First-principles data

compound & symmetry & system & method & remark & result \\
\hline
cubic O$_{3}$Sc$_{2}$ & Ia$\bar{3}$ & Mo-for-Sc substitution, 8a site, CN = 6 (O), d$_{avg}$ = 2.12 Å & HSE06 & - & PL FWHM (300 K, electron capture, initial charge +2) 0.71 eV \\
O-atom loss on electron ionization of gaseous OsO$_{2}$Cl (products: OsOCl⁺ + O + 2 e⁻) & - & - & r²SCAN-D4//ωB97X-D3(BJ) & not checked against measurements; a ground state's spin is unsure & 0 K thermochemical threshold energy 15.52 eV \\
isolated neutral Li–Pb atom pair & - & lowest electronic state found, unrestricted calculation & scalar-relativistic r²SCAN & - & N$_{α}$ − N$_{β}$ at R = 0.4 Å 1; N$_{α}$ − N$_{β}$ at R = 0.45 Å 1; N$_{α}$ − N$_{β}$ at R = 0.5 Å 1; N$_{α}$ − N$_{β}$ at R = 0.6 Å 1; N$_{α}$ − N$_{β}$ at R = 0.7 Å 1; N$_{α}$ − N$_{β}$ at R = 0.8 Å 1 \\
gaseous W(C6H6) & - & name: (benzene)tungsten & PBE0-D3(BJ)//ωB97X-D3(BJ) & not checked against measurements; a ground state's spin is unsure & ionization energy without geometry relaxation 5.95 eV; adiabatic ionization energy (AIE) 5.93 eV; vertical EA 0.80 eV; adiabatic electron affinity (EA_a) 0.84 eV; VDE (anion) 0.82 eV \\
rhombohedral Sb2Te3 & R-3m & Ge on Te's site, on the 6c site with 3 Sb neighbours at a mean 3.00 Å & r²SCAN+rVV10 & - & minimum Ge–Sb interatomic distance in charge state -2 2.77 Å; germanium displacement from the lattice site in the -2 charge state 0.26 Å \\
the Ni adatom on Al/Ni-terminated D513 Ni2Al3(11-20) & - & ideal cut & PBEsol + transition-state theory with r²SCAN vibrations & the same calculation in r2SCAN missed its lab check on pure metals' adatoms; this ideal face wouldn't be stable in equilibrium & base-10 logarithm of the defect diffusion coefficient (cm²/s) across [001] at 300 °C -24.9; lg(δD) for surface mass transport, δD in cm³/s, T = 100 °C, across [001], stoichiometric crystal -49.8; lg(δD) for surface mass transport, δD in cm³/s, T = 300 °C, across [001], stoichiometric crystal -35.6; lg(δD) for surface mass transport, δD in cm³/s, T = 400 °C, across [001], stoichiometric crystal -31.7 \\
InP & - & native P interstitial, net charge -1 e & r²SCAN & such values missed their lab check, which had only other elements; one k-point can split like atoms by about 0.3 eV & initial-state chemical shift of the P 2p binding energy with respect to the defect-free host, averaged over 2 atoms located 1.1 Å from the center of the defect -1.12 eV; initial-state chemical shift of the In 3d binding energy with respect to the defect-free host, averaged over 2 atoms located 2.6 Å from the center of the defect -0.58 eV; initial-state chemical shift of the In 3d binding energy with respect to the defect-free host, averaged over 2 atoms located 3.0 Å from the center of the defect -0.66 eV; initial-state chemical shift of the P 2p binding energy with respect to the defect-free host, averaged over 2 atoms located 3.9 Å from the center of the defect -0.21 eV; initial-state chemical shift of the P 2p binding energy with respect to the defect-free host, averaged over 2 atoms located 4.2 Å from the center of the defect -0.43 eV; initial-state chemical shift of the P 2p binding energy with respect to the defect-free host, averaged over 2 atoms located 4.3 Å from the center of the defect -0.37 eV \\
MoCl$_{5}$ on O-precovered Mo(110) (10.7 O/nm²) & - & surface cell area 1.12 nm² & optB88-vdW//rev-vdW-DF2 & the same calculation in rev-vdW-DF2 missed its lab check on clean surfaces; the layer rearranges into a higher form than its reference, and a lower one may exist; it may split as it lands; an adsorbed state may be short-lived; the layer has a lower arrangement that the search missed & adsorption energy difference from the bare surface (positive if weaker) 3.46 eV \\
Ge-doped polar orthorhombic Hf$_{0.5}$Zr$_{0.5}$O$_{2}$ (Pca2₁) with Ge on 6.25% of cation sites & - & ε = -3% (biaxial), (001) film, Hf$_{15}$Zr$_{15}$Ge$_{2}$O$_{64}$ SQS supercell, uniform P reversal, spacer and polar layers trading places & r²SCAN+rVV10 & this method missed its lab check; real films switch at far lower fields & intrinsic coercive field from the maximum slope of the switching path, forward 14.3 MV/cm; E$_{c}$ (intrinsic, max. path slope, backward) 13.6 MV/cm \\
a-InGaZnO$_{4}$ model prepared by cooling at 270 K/ps & - & O atom (bonded to 1 In and 2 Ga; 3.05 Å from the defect) at interstitial H (charge -1; as a hydroxyl; nearest metals In at 2.6 Å, In at 2.7 Å, Ga at 2.8 Å, In at 2.8 Å and In at 3.0 Å) & r²SCAN & such values missed their lab check; a learned potential made the glass; metals trap two of the electrons, and in HSE06 such forms are almost never as stable as charge +1; includes a lasting rearrangement of the glass & ¹⁷O NMR quadrupolar coupling parameter C_Q 5.14 MHz; asymmetry parameter of the nuclear quadrupole interaction 0.49 \\
a-In–Ga–Zn–O with cation ratio In:Ga:Zn = 2:1:1 & - & In atom (bonded to 5 O at 2.08 to 2.19 Å) (the higher in coupling of 2 such), melt-quench model no. 1, without defects & r²SCAN with semicore states & such values missed their lab check, which had only other elements; a learned potential made the glass & C_Q (e²qQ/h) of ¹¹⁵In -156 MHz \\
bare TiN(100) & - & reaction WF6 → WF6* (between the inhibitors) at a full inhibitor layer of aniline (bound by aniline → C6H6N* + ½ H2; 4.5 per nm²), less one molecule per cell,, 1.78 nm² cell & r²SCAN+rVV10 & not checked against measurements; the adsorbed precursor is ionized, so this holds only at about one per cell; the top may be a constrained point on the way into the layer & activation barrier relative to the adsorbed state 0.21 eV \\
substitutional As on the Si site at the Si-terminated CoSi$_{2}$(111)/β-Si$_{3}$N$_{4}$(0001) coincidence interface & - & substitutional solute on the Si sublattice at 2.3 Å from the interfacial plane, 0.49 nm² per solute, 4:1 supercell matching, rotation 0°, in-plane strain in Si$_{3}$N$_{4}$ of -1.2% and -1.2% & r²SCAN & not checked against measurements; an idealized interface, with no sites tried inside the Si3N4 & E$_{seg}$ relative to a substitutional site in bulk CoSi$_{2}$ (negative if bound) 0.12 eV \\
non-crystalline SiO$_{2}$ & - & one CO molecule, one cell, at the bottleneck, ring composition Si7O7, d(center–nearest atom, pristine glass) = 2.22 Å, contact d$_{min}$(O···O) = 2.55 Å & r²SCAN+rVV10 & not checked against measurements; a learned potential made the glass & E$_{a}$ for permeation (highest transition state on the easiest route through the glass vs. the free gas) 0.64 eV; diffusion energy barrier ΔE$_{diff}$ (top of the easiest pathway through the glass, with the lowest-energy site as zero) 0.92 eV; zero-point vibrational energy correction to the permeation barrier height 0.05 eV \\
V_O defect in the interface region of a-Al$_{2}$O$_{3}$ on a-InGaZn$_{4}$O$_{7}$ & - & 1.3 Å from interface 2 in a-Al$_{2}$O$_{3}$, coordinated by 2 Al and 1 In, E$_{F}$ at the a-InGaZn$_{4}$O$_{7}$ VBM, chemical potential referenced to O$_{2}$ molecules & HISS & one site in one model; includes a wider rearrangement of the stack; a lower structure may be missing; not checked against measurements & formation energy, charge state +2 -2.74 eV \\
gaseous GeHBr2 & - & name: dibromogermyl radical & ωB97X-D3(BJ) & - & Hirshfeld charge on Ge 0.28 e; Hirshfeld charge on H -0.03 e; per-atom Br Hirshfeld charge -0.12 e; net Hirshfeld spin population at the Ge site 0.64; net Hirshfeld spin population at the H site 0.10; integrated spin density on each Br atom (Hirshfeld partitioning) 0.13 \\
aqueous cleavage of the Si-Si bond of Si(NH2)3-SiH3 (a cluster model of silicon-rich nitride) by HF & - & 3 additional explicit water molecules, 1 M etchant, associative pathway, not the lowest path found & PBE0-D3(BJ)/SMD//B3LYP-D4 & this method missed its lab check & effective activation Gibbs energy at 25 °C (maximum rise above the lowest preceding minimum, reactants included) 76.2 kJ mol⁻¹ \\
a-HfO$_{2}$ with an OH site density of 6.7 sites/nm² & - & reaction MoCl5 → MoCl4* + Cl* at a full inhibitor layer of 3-hexyne (bound by hexyne + H* → C6H11*; 2.5 per nm²), 1.19 nm² supercell & HSE06-D3(BJ)//r²SCAN+rVV10 & not checked against measurements; an unconfirmed saddle; includes a rearrangement of the surface; one patch of a glass that a learned potential made; the adsorbed precursor is ionized, so this holds only at about one per cell & activation barrier relative to the adsorbed state 1.05 eV \\
MgCp2 adsorbed on a free sheet of graphene & - & associative (non-dissociative) adsorption at 0.77 nm⁻² & rev-vdW-DF2//r²SCAN+rVV10 & not checked against measurements & energy of adsorption, negative when adsorption is favorable -0.44 eV \\
ferroelectric LiO$_{3}$Ta & - & As-for-Ta substitution & r²SCAN with HSE06 band edges & the host's gap is unsure; the carriers probably lie mostly on the host's atoms & trap level E$_{t}$ − E$_{v}$ (0/2−) 3.77 eV; trap depth E$_{c}$ − E$_{t}$ (0/2−) 1.67 eV \\
Pd adatom on free-standing graphene with a 21.8° tilt grain boundary of pentagon-heptagon pairs & - & - & r²SCAN+rVV10 & this method missed its lab check & binding energy at the most stable site, relative to the free atom (positive = bound) 1.80 eV; transition-state energy relative to the isolated atom, for passage through the sheet 4.96 eV; energy at the most stable site relative to bulk Pd 2.64 eV; energy change on moving one Pd atom from the bulk to the transition state for crossing the sheet 9.40 eV; most favourable site energy, adatom on the perfect sheet taken as zero -0.28 eV; transition-state energy for passing through the sheet, relative to an adatom on the pristine sheet 6.48 eV \\
gas-phase transition state leading from HCl + SiF(OSiH$_{3}$)$_{3}$ to HF + SiCl(OSiH$_{3}$)$_{3}$ & - & singlet path; second reactant: a molecular model of a fluoride; surface modeled: silica & ωB97X-D3(BJ) & - & abs(ν$_{imag}$) 262 cm⁻¹; overall charge on the first reactant's atoms by Hirshfeld (stockholder) partitioning 0.01 e \\
splitting of the silicon model compound SiH$_{2}$(OH)-Si(SiH$_{3}$)$_{3}$ at the Si-Si bond by the OH⁻ anion in water & - & 3 extra explicit H2O, [etchant] = 1 M, associative pathway & ωB97M-V/SMD//B3LYP-D4 & this method missed its lab check & free energy of the pre-reaction complex with respect to the isolated reactants at 25 °C -18.7 kJ mol⁻¹; Gibbs free energy of the first transition state (Si-O bond formation) relative to the separated reactants at 25 °C 40.4 kJ mol⁻¹; Gibbs free energy at 25 °C of adduct intermediate Int1 referenced to the infinitely separated reactants -2.4 kJ mol⁻¹; Gibbs free energy of the second intermediate (bond cleaved, new group on the central atom) relative to the separated reactants at 25 °C -47.8 kJ mol⁻¹; Gibbs free energy change at 25 °C from the isolated reactants to the third transition state (transfer of hydrogen) -22.7 kJ mol⁻¹; Gibbs free energy change from the separated reactants to the product complex at 25 °C -94.8 kJ mol⁻¹ \\
indium-doped wurtzite GaN (8.33% of cation sites) & - & single-domain (0001) epitaxial film, -1% biaxial strain, alloy modeled by one Ga$_{44}$In$_{4}$N$_{48}$ SQS & LDA & not checked against measurements & elastic modulus C11 366 GPa; elastic modulus C12 151 GPa; elastic modulus C13 106 GPa; elastic modulus C33 409 GPa; elastic modulus C44 89 GPa \\